DFT results

cubic perovskite AlLaO3, -4.5% uniaxial strain along [111], other dimensions held; SevenNet-l3i5 (machine-learned potential); softest optical mode frequency at q = 0 (negative if unstable): 134.6 1/cm
Pb8PdZn (C222); PET-OMAD-S (machine-learned potential); softest optical mode frequency at q = 0 (negative if unstable): 24.69 1/cm
WTaTe4 (P-3m1); rVV10; softest optical mode frequency at q = 0 (negative if unstable): 13.07 1/cm
Ge3Si (P-4m2), -1% uniaxial strain along [001]; GFN1-xTB (tight binding); softest optical mode frequency at q = 0 (negative if unstable): 68.70 1/cm
CdLa2O6Ti (Fm-3m); DFT (PBEsol); softest optical mode frequency at q = 0 (negative if unstable): -284.5 1/cm
MoS8TaW2 (Pmm2); GFN1-xTB (tight binding); softest optical mode frequency at q = 0 (negative if unstable): 20.78 1/cm
CdHgTe2 (P3m1), -3% uniaxial strain along [11-20]; r2SCAN meta-GGA; softest optical mode frequency at q = 0 (negative if unstable): 21.25 1/cm
Al2N3Y (P-3m1); r2SCAN+rVV10; softest optical mode frequency at q = 0 (negative if unstable): 143.6 1/cm
GeP8Si5 (Pm); PET-OMat-S (machine-learned potential); softest optical mode frequency at q = 0 (negative if unstable): -141.6 1/cm
SnGeSi6 (P-42m); DFT-LDA; softest optical mode frequency at q = 0 (negative if unstable): 76.76 1/cm
N3NbTiV (Imm2); MACE-MPA-0 (machine-learned potential); softest optical mode frequency at q = 0 (negative if unstable): -32.50 1/cm
MnSe (P6_3/mmc), +1% biaxial strain in the (10-10) plane; DFT (PBEsol); softest optical mode frequency at q = 0 (negative if unstable): 92.09 1/cm
β-GaS (P6_3/mmc), -2.25% biaxial strain in the (0001) plane; MACE-MPA-0+D3(BJ) (machine-learned potential); softest optical mode frequency at q = 0 (negative if unstable): 24.23 1/cm
PbF2 (Fm-3m); DFT (PBE); softest optical mode frequency at q = 0 (negative if unstable): 99.11 1/cm
Al2Ir (P4/mmm), +0.5% uniaxial strain along [110]; MACE-MPA-0 (machine-learned potential); softest optical mode frequency at q = 0 (negative if unstable): 160.8 1/cm
BiCsO2 (R-3m); DFT (PBE); softest optical mode frequency at q = 0 (negative if unstable): -95.67 1/cm